trigonal KNpSnCl₆ (P3̄1c) by r²SCAN+rVV10 shifted to the HSE06 gap => ordinary-ray index of refraction at a wavelength of 589 nm 1.81, real part of the refractive index for E ∥ c at 589 nm 1.74
monoclinic C₈H₄N₄S₂ (P2₁/c) by r²SCAN+rVV10 shifted to the HSE06 gap => RI at 589 nm (vibration direction 15° from a) 1.76, refractive index at 589 nm at 23° to the c axis 2.24, index of refraction along b at a wavelength of 589 nm 2.38
rhombohedral Rb₃(CO₃)F (R3̄c) by r²SCAN shifted to the HSE06 gap => ordinary-ray index of refraction at a wavelength of 589 nm 1.56, real part of the refractive index for E ∥ c at 589 nm 1.48
monoclinic K₂HfBr₆ (potassium hexabromohafnate) (P2₁/c) by r²SCAN+rVV10 shifted to the HSE06 gap => RI at 589 nm (along a) 1.91, index of refraction along b at a wavelength of 589 nm 1.91, refractive index along c* at a wavelength of 589 nm 1.92
orthorhombic Na₂Y(CO₃)F₃ (Pbca) by r²SCAN shifted to the HSE06 gap => RI at 589 nm (along a) 1.49, index of refraction along b at a wavelength of 589 nm 1.57, real part of the refractive index for E ∥ c at 589 nm 1.57
rhombohedral LuBiCd₂O₆ (R3̄) by r²SCAN shifted to the HSE06 gap => ordinary-ray index of refraction at a wavelength of 589 nm 2.27, real part of the refractive index for E ∥ c at 589 nm 2.25
SnSiF6 (C2/c) by r²SCAN shifted to the HSE06 gap => index of refraction along b at a wavelength of 589 nm 1.61, refractive index at 589 nm at 40° to the c axis 1.63, RI at 589 nm (vibration direction 27° from a) 1.63
tetragonal Ti₂Ni₂AlBi (I4̄2d) by r²SCAN shifted to the HSE06 gap => ordinary-ray index of refraction at a wavelength of 589 nm 4.77, real part of the refractive index for E ∥ c at 589 nm 4.17
SrRhSbO6 (P312) by r²SCAN shifted to the HSE06 gap => ordinary-ray index of refraction at a wavelength of 589 nm 0.66, real part of the refractive index for E ∥ c at 589 nm 2.70
hexagonal RaMnS₃ (P6₃/mmc) by r²SCAN shifted to the HSE06 gap => ordinary-ray index of refraction at a wavelength of 589 nm 3.23, real part of the refractive index for E ∥ c at 589 nm 4.28
orthorhombic CsAgUS₃ (Cmcm) by r²SCAN+rVV10 shifted to the HSE06 gap => RI at 589 nm (along a) 2.55, index of refraction along b at a wavelength of 589 nm 2.17, real part of the refractive index for E ∥ c at 589 nm 2.63
monoclinic Cs₃Pb₂(CO₃)₃I (C2/m) by r²SCAN shifted to the HSE06 gap => n (λ = 589 nm, E nearly ⊥ bc) 1.76, index of refraction along b at a wavelength of 589 nm 1.80, refractive index at 589 nm at 7° to the c axis 1.85
triclinic GdRuO₄ (P1̄) by r²SCAN shifted to the HSE06 gap => real part of the refractive index for E ∥ c at 589 nm 3.16, n (λ = 589 nm, E nearly ⊥ bc) 3.52, RI (λ = 589 nm, close to the ac-plane normal) 3.68
monoclinic Tl₃ThF₇ (Cm) by r²SCAN shifted to the HSE06 gap => n (λ = 589 nm, E nearly ⊥ bc) 1.73, index of refraction along b at a wavelength of 589 nm 1.77, refractive index at 589 nm at 3° to the c axis 1.78
tetragonal CaZrV₂O₈ (I4̄m2) by r²SCAN shifted to the HSE06 gap => ordinary-ray index of refraction at a wavelength of 589 nm 2.10, real part of the refractive index for E ∥ c at 589 nm 2.31
A-type lanthanum(III) oxide by r²SCAN shifted to the HSE06 gap => ordinary-ray index of refraction at a wavelength of 589 nm 2.08, real part of the refractive index for E ∥ c at 589 nm 2.06 [measured: refractive index = 1.89 (at 2000 nm)]
monoclinic Yb₂Co₃O₈ (C2) by r²SCAN+U shifted to the HSE06 gap => principal refractive index at 589 nm (axis nearly normal to the ab plane) 2.42, RI at 589 nm (vibration direction 7° from a) 2.53, index of refraction along b at a wavelength of 589 nm 2.55
monoclinic Rb₂Na₂PaSe₄ (C2/m) by r²SCAN+rVV10 shifted to the HSE06 gap => refractive index at 589 nm at 8° to the c axis 2.05, n (λ = 589 nm, E nearly ⊥ bc) 2.14, index of refraction along b at a wavelength of 589 nm 2.15
triclinic C₆H₉CdCl₂N₃S (P1̄) by r²SCAN+rVV10 shifted to the HSE06 gap => n (λ = 589 nm, E nearly ⊥ bc) 1.66, refractive index at 589 nm in a direction 23° from the b axis 1.92, refractive index at 589 nm at 24° to the c axis 1.94
monoclinic Na₂CeSbSe₄ (P2/m) by r²SCAN+rVV10 shifted to the HSE06 gap => principal refractive index at 589 nm (axis nearly normal to the ab plane) 2.60, RI at 589 nm (vibration direction 3° from a) 2.87, index of refraction along b at a wavelength of 589 nm 2.94
orthorhombic CaAl₄S₇ (Pmn2₁) by r²SCAN shifted to the HSE06 gap => RI at 589 nm (along a) 2.19, index of refraction along b at a wavelength of 589 nm 2.18, real part of the refractive index for E ∥ c at 589 nm 2.19
rhombohedral GaCr(BO₃)₂ (R3̄) by r²SCAN+U shifted to the HSE06 gap => ordinary-ray index of refraction at a wavelength of 589 nm 1.93, real part of the refractive index for E ∥ c at 589 nm 1.85
triclinic PbAsF₅ (P1) by r²SCAN shifted to the HSE06 gap + spin-orbit coupling => RI at 589 nm (vibration direction 33° from a) 1.74, refractive index at 589 nm in a direction 29° from the b axis 1.77, refractive index at 589 nm at 32° to the c axis 1.82
monoclinic KTl₂PaBr₈ (P2/m) by r²SCAN+rVV10 shifted to the HSE06 gap => RI at 589 nm (vibration direction 25° from a) 1.99, index of refraction along b at a wavelength of 589 nm 2.04, refractive index at 589 nm at 23° to the c axis 2.11
monoclinic La₅As₂O₁₀Br (C2/m) by r²SCAN shifted to the HSE06 gap => refractive index at 589 nm at 4° to the c axis 2.01, index of refraction along b at a wavelength of 589 nm 2.06, n (λ = 589 nm, E nearly ⊥ bc) 2.09
trigonal NaLi₂LaP₂ (P3̄m1) by r²SCAN shifted to the HSE06 gap => ordinary-ray index of refraction at a wavelength of 589 nm 3.88, real part of the refractive index for E ∥ c at 589 nm 3.65
monoclinic BaCoF₅ (C2/m) by r²SCAN+U shifted to the HSE06 gap => RI at 589 nm (vibration direction 50° from a) 1.60, index of refraction along b at a wavelength of 589 nm 1.61, refractive index at 589 nm at 30° to the c axis 1.72
monoclinic C₄H₂₀N₄O₆P₂Zn (P2₁/c) by r²SCAN+rVV10 shifted to the HSE06 gap => RI at 589 nm (vibration direction 24° from a) 1.62, index of refraction along b at a wavelength of 589 nm 1.65, refractive index at 589 nm at 23° to the c axis 1.65
orthorhombic CaZnGeO₄ (Cmcm) by r²SCAN shifted to the HSE06 gap => RI at 589 nm (along a) 1.77, index of refraction along b at a wavelength of 589 nm 1.83, real part of the refractive index for E ∥ c at 589 nm 1.84
rhombohedral RbIn(CO₃)₂ (R3̄) by r²SCAN shifted to the HSE06 gap => ordinary-ray index of refraction at a wavelength of 589 nm 1.68, real part of the refractive index for E ∥ c at 589 nm 1.51
orthorhombic CaCdSnO₄ (Imma) by r²SCAN shifted to the HSE06 gap => RI at 589 nm (along a) 1.93, index of refraction along b at a wavelength of 589 nm 1.90, real part of the refractive index for E ∥ c at 589 nm 1.93
rhombohedral Cs₂RbNp₃O₁₂ (R3̄m) by r²SCAN shifted to the HSE06 gap => ordinary-ray index of refraction at a wavelength of 589 nm 2.23, real part of the refractive index for E ∥ c at 589 nm 2.01